{"compound": "O-terminated TiN(111) (a complete O layer on the sites of the next N layer, H on a third of the O) carrying the product of O-H* + MoF6 → O-MoF5* + HF", "system": "reaction MoF5* + H2 → MoHF4* + HF, 0.93 nm² cell", "method": "r²SCAN+rVV10", "H-F distance at the transition state (a bond that the reaction forms) [Å]": 1.15, "Mo-H distance at the transition state (a bond that the reaction forms) [Å]": 1.83, "H-H distance at the transition state (a bond that the reaction breaks) [Å]": 1.00, "Mo-F distance at the transition state (a bond that the reaction breaks) [Å]": 2.14, "lower bound on the transition state's imaginary frequency [cm-1]": 635, "zero-point correction to the transition-state energy (relative to the separated reactants) [eV]": 0.13}